Calculated properties

- NiCl2(10-14), top Ni atom (originally bonded to 5 Cl) carrying 2 acnac (the surface has 2 Cl fewer; acnac = 4-iminopent-2-en-2-olate), 1.44 nm² cell: r2SCAN+rVV10 Bader charge of the Ni atom 1.19 e, sum of the Bader charges of the ligands -0.99 e, Ni atom outward displacement 0.33 Å, length of the shortest bond between Ni and a surface atom 2.40 Å, CN of Ni to the surface (remaining bonds, excluding ligands) 3
- NiF<sub>2</sub> (110), top Ni atom (originally bonded to 5 F) carrying 1 C2H5 (the surface has 1 F fewer), 1.20 nm² cell: r2SCAN+rVV10 Bader charge of the Ni atom 1.25 e, sum of the Bader charges of the ligands -0.26 e, Ni atom outward displacement 0.18 Å, length of the shortest bond between Ni and a surface atom 2.05 Å, CN of Ni to the surface (remaining bonds, excluding ligands) 5
- ordered Ga<sub>0.75</sub>Al<sub>0.25</sub>P [P-43m, No. 215], nickel in an interstitial position, an ordered alloy: DFT-r2SCAN Bader charge of the Ni atom in charge state +1 0.20 e, Bader charge of the Ni atom in charge state 0 0.00 e
- Ni_S point defect in suspended monolayer 1T-SnS<sub>2</sub>: DFT-HSE06 (remark: the same atoms are lower as another defect; such sites, shapes and spins missed their lab check) Bader charge of the Ni atom in charge state +1 0.40 e, nearest-neighbour Ni–S distance in charge state 0 2.35 Å, Bader charge of the Ni atom in charge state 0 0.24 e, N_↑ − N_↓ (q = -1) 1 μ_B, nearest-neighbour Ni–S distance in charge state -1 2.33 Å, Bader charge of the Ni atom in charge state -1 0.32 e